Simulation summary

compound, system, theory, remark, result
"amorphous mixed oxide of indium, gallium and zinc in the atomic proportions 5:1:6", "Zn atom (bonded to 4 O; 3.87 Å from the defect) at an O vacancy (charge 0; the missing O was bonded to 3 In and 1 Zn; nearest metals In at 1.5 Å, Zn at 1.8 Å, In at 2.3 Å, In at 2.9 Å and Zn at 3.3 Å)", LAK on r2SCAN geometries, such values missed their lab check; a learned potential made the glass, quadrupole coupling C_Q of ⁶⁷Zn -13.0 MHz
a-Ga2O3, "Ga atom (with a share of the trapped electrons; neighbours O at 1.85, 1.90 and 1.90 Å; nearest metal Ga at 2.58 Å; 1.67 Å from the defect) at an O vacancy (charge 0; the missing O was bonded to 3 Ga; nearest metals Ga at 1.5 Å, Ga at 1.7 Å, Ga at 2.2 Å, Ga at 3.3 Å and Ga at 3.5 Å)", r²SCAN, a learned potential made the glass, gain of s electrons in the atom's sphere (relative to the same atom without the defect) 0.06
"Al0.83Sc0.17N (wurtzite), Lu content 4.17% of cation sites", "zero pressure, one Al38Sc8Lu2N48 SQS, single-domain state", PBEsol, not checked against measurements, "piezoelectric constant e33 2.07 C/m²; piezoelectric constant e31 -0.71 C/m²; piezoelectric constant e15 -0.31 C/m²; piezoelectric constant e31,f of a clamped film -1.75 C/m²"
homogeneous gas reaction VOCl3 + H2O → V(OH)2Cl3 (addition route), -, ωB97X-D3(BJ), -, Hirshfeld charge on the V in the first reactant 0.45 e; H-O distance (reacting bond in the second reactant) 0.96 Å; H-O Mayer bond order (reacting bond in the second reactant) 1.00
a-HfO2 slab with 6.7 surface OH per nm², "reaction O-H* + Hf(NEtMe)4 → O-Hf(NEtMe)3* + HNEtMe (Hf(NEtMe)4 = tetrakis(ethylmethylamido)hafnium) at a full inhibitor layer of aniline (bound by aniline + OH* → C6H6N* + H2O; 4.2 per nm²), in-plane cell area 1.19 nm², pressure of the gas 10 Pa", transition-state theory on r2SCAN+rVV10, "not checked against measurements; a surface atom is drawn up, over an unknown barrier; an unconfirmed saddle; crowded by its periodic images; one patch of a glass that a learned potential made; with estimated vibrations", Arrhenius activation energy of the reaction from the adsorbed state (250 °C) 2.15 eV; log10 of the prefactor of the reaction from the adsorbed state in s⁻¹ (250 °C) 9.4; log10 of the rate constant of the reaction from the adsorbed state in s⁻¹ (250 °C) -11.3
the gas-phase dissociative electron attachment e⁻ + SnCl2(NEt2) → SnCl(NEt2)⁻ + Cl, -, PBE0-D3(BJ)//ωB97X-D3(BJ), not checked against measurements, thermochemical threshold energy at 0 K 1.44 eV
gaseous CuCl(CNMe), name: chloro(methyl isocyanide)copper, r2SCAN-D4//ωB97X-D3(BJ), not checked against measurements; the double hybrid and the other functionals disagree, vertical ionization energy 8.89 eV; adiabatic ionization energy 8.88 eV
Si0.5Ge0.5(100)-(2×1) with one H per dimer atom, "etch step (*Ge)2(*SiH)GeF + HF(g) + H2O(g) → (*Ge)2GeF2 + *SiH2 + H2O(g) (HF breaking the Ge-Si dimer bond, with H2O as the proton's relay), cell area 1.22 nm²", r2SCAN+rVV10, one random arrangement of the alloy, lower bound on the transition state's imaginary frequency 204 cm-1
a-InGaZnO4 cooled at a rate of 3 × 10¹² K/s, "In atom (bonded to 5 O; 2.57 Å from the defect) at an O vacancy holding two H (charge +2; as one H on metal and a hydroxyl; the missing O was bonded to 3 In and 1 Zn; nearest metals In at 2.1 Å, In at 2.1 Å, In at 2.6 Å, Zn at 2.7 Å and Ga at 3.2 Å)", r²SCAN, "such values missed their lab check, which had only other elements; a learned potential made the glass", quadrupole coupling C_Q of ¹¹⁵In 198 MHz; field-gradient asymmetry η 0.28
"TaN(10-11) surface reaction CHOH* → COH* + H* (ε phase, N-terminated slab)", -, r2SCAN+rVV10//rev-vdW-DF2, not checked against measurements, reaction energy (each species adsorbed separately) -0.46 eV
SiCl3 + OAc dissociation channel of the isolated SiCl3(OAc) molecule, -, PBE0-D3(BJ)//ωB97X-D3(BJ), not checked against measurements, bond dissociation energy at 0 K 4.65 eV
one adsorbed Rh atom at a B-type step (triangular microfacet) of Rh(111) with an alternating Rh–Mg step edge, -, transition-state theory on r2SCAN+rVV10 with PBEsol's prefactor, "this method missed its lab check on barriers; the adatom is metastable, as it's lower once it enters or rearranges the surface; the slab's magnetism may be an artefact; the added element's arrangement is assumed; the prefactor is assumed, and may be tenfold off", rate per path of descending the step by exchange (25 °C) 1.4e+06 s⁻¹; rate per path of descending the step by exchange (100 °C) 2.5e+07 s⁻¹; rate per path of descending the step by exchange (250 °C) 6.5e+08 s⁻¹; rate per path of descending the step by exchange (400 °C) 3.9e+09 s⁻¹